First-principles data

PdPtGeSi (Pm, #6), superlattice period 1 + 1
functional: revPBE
remark: doubtful: it includes the strain energy of another functional's geometry
formation energy: -0.51 eV/atom

Hf2NbWO8 (P1), 1 + 1 superlattice
functional: DFT (PBE)
average distance from Nb to its 7 nearest neighbors: 2.129 Å

PtClBr, nanosheet, bilayer, parallel stacking, Br over Br
functional: DFT-LDA
remark: doubtful
E_vac − EF: 5.56 eV

HfZrW2N4 (P-6m2), 1 + 1 superlattice
functional: DFT (PBEsol)
density: 13.24 g/cc
average nearest-neighbor distance: 2.191 Å
unit cell dimension a: 2.925 Å
cell parameter along the c axis: 11.74 Å
average distance from Hf to its 6 nearest neighbors: 2.314 Å
average distance from Zr to its 6 nearest neighbors: 2.354 Å